Calculated properties

PBE0-D3(BJ) on r2SCAN+rVV10 geometries run on non-crystalline SiCN hydrogenated to 21 at.% H (cell formula Si46N32C26H28), reaction Si-N + H2O → Si-OH + H-N of one molecule with one Si-N bond, minimum over the sampled bonds of this type (remark: the same calculation in r2SCAN+rVV10 missed its lab check on reaction energies; the glass is a bond-switching model; this glass's gap and easiest reactions may be those of defects) finished: reaction energy (from the free gas and the empty glass, negative if favourable) = -1.73 eV
LAK on r2SCAN geometries run on amorphous InGaZnO4 (cooled at 270 K/ps), O atom (bonded to 1 In, 1 Ga and 2 Zn; 3.92 Å from the defect) at an O vacancy holding one H (charge +1; as H on metal; the missing O was bonded to 2 In, 1 Ga and 1 Zn; nearest metals In at 2.0 Å, Zn at 2.2 Å, In at 2.8 Å, Ga at 3.3 Å and Ga at 3.5 Å) (remark: such values missed their lab check; a learned potential made the glass; includes a lasting rearrangement of the glass) finished: quadrupole coupling C_Q of ¹⁷O = 3.63 MHz
r2SCAN with HSE06 band edges run on baddeleyite-type HfO2, Mg-for-Hf substitution, using elemental reference phases for the atomic chemical potentials (remark: not checked against measurements) finished: formation energy with Fermi level in mid gap = 4.34 eV, most stable charge with Fermi level in mid gap = -2 e
PBEsol on r2SCAN geometries run on Ru (Fm-3m, cubic), substitutional Be solute on the Ru site at a coherent (111) twin boundary (remark: not checked against measurements; the reference site may not be converged) finished: segregation energy (on the site nearest the fault plane, negative if bound) = -0.061 eV, segregation energy (on the lowest site near the fault, negative if bound) = -0.078 eV
HSE06 ΔSCF on r2SCAN+rVV10 geometries run on dried amorphous SiO2 surface with strained, exposed Si and a free OH density of 1.4 nm⁻², surface Si atom (bonded to 3 O, and to O of the adsorbate; 1.0 Å below the adsorbate-free surface's top heavy atom) beside reacted EtCOOH (split into C3H5O2 (on Si) and H (on O)), adsorbed at a surface density of 0.69 × 10¹⁴ per cm² (remark: its lab check passed, but had no case like this; one small patch, and a learned potential made the glass; the surface is metastable, as it has a lower form; other products may be lower) finished: core-level Si 2p3/2 binding energy (from the vacuum level of the adsorbate-free surface, calibrated to one measured line) = 109.61 eV, core-level Si 2p3/2 binding-energy shift (relative to the substrate's own line) = 0.76 eV
r2SCAN+rVV10 run on chlorine-passivated Si(100)-2×1 surface with a single Cl on every dimer atom, I atom (in HfI3; bonded to Hf; one of 3 alike) of reacted HfI4 (split into ClHfI3 (with Cl from the slab, with no bond to the surface) and I (on Si)), adsorbed at a surface density of 0.85 × 10¹⁴ per cm² (remark: other products may be lower) finished: bond length I-Hf = 2.66 Å, height above the adsorbate-free surface's top heavy atom = 3.3 Å
r2SCAN run on W (Im-3m, cubic), W-vacancy-assisted migration of W-site Co, path: the lowest for long-range travel (remark: the same calculation in PBEsol missed its lab check) finished: migration volume (positive if pressure raises the barrier) = 0.0 Å³, slope of the migration barrier with tensile biaxial strain in the (110) plane (minimum over orientations) = -53 meV/%, slope of the migration barrier with tensile biaxial strain in the (110) plane (maximum over orientations) = 57 meV/%, slope of the migration barrier with tensile strain under uniaxial stress along [100] (minimum over orientations) = -3 meV/%, slope of the migration barrier with tensile strain under uniaxial stress along [100] (maximum over orientations) = 2 meV/%
rev-vdW-DF2//r2SCAN+rVV10 run on bare TiN(100), reaction MoOF4 → MoOF3* + F* at a full inhibitor layer of aniline (bound by aniline → C6H6N* + ½ H2; 4.5 per nm²), 1.78 nm² cell (remark: not checked against measurements; other bonds change too; the inhibitors move aside, over an unknown barrier) finished: reaction energy (from the separated reactants to the adsorbed products) = -2.70 eV
RPBE//r2SCAN+rVV10 run on hydroxylated α-Al2O3(0001) slab bearing 15.3 bridge-bonded OH per nm², etch step *Al + *OH + HF(g) + NH3(g) → *Al-F + H2O(g) + NH3(g) (HF turning OH into H2O, with NH3 as the proton's relay), periodic surface cell, 1.37 nm² in area (remark: not checked against measurements; a better way to the gas may need less; a surface atom is also pulled from its site) finished: desorption energy of both gaseous products = 0.26 eV
rev-vdW-DF2 run on bond scission in adsorbed SiHCl3 yielding SiHCl2* + Cl* on the Si/Ti-terminated (131) plane of the C54 polymorph of TiSi2 (Miller indices for a < b < c) finished: Cl-Si distance in the transition state (breaking bond) = 2.17 Å, magnitude of the transition state's imaginary frequency (rigid slab) = 214 cm-1, net Bader charge on the adsorbate in the transition state = -0.22 e, zero-point correction to the forward barrier = -0.04 eV
r2SCAN ΔSCF on r2SCAN+rVV10 geometries run on bare Mo(110), C atom (in C2H5N; bonded to 2 H and N, and to 3 Mo of the surface) of the adsorbed product of the step NMe2* → MeN=CH2* + H* (earlier: NMe2 is adsorbed alone), coverage 0.89 per nm² (remark: not checked against measurements; the product may have lower forms) finished: core-level C 1s binding-energy shift (relative to C bonded to 3 H and N in gaseous HNMe2, after adding the adsorbate-free surface's work function) = -1.87 eV, initial-state part of the C 1s shift (relative to C bonded to 3 H and N in gaseous HNMe2, after adding the adsorbate-free surface's work function) = 2.02 eV, final-state (screening) part of the C 1s shift (relative to C bonded to 3 H and N in gaseous HNMe2, after adding the adsorbate-free surface's work function) = -3.89 eV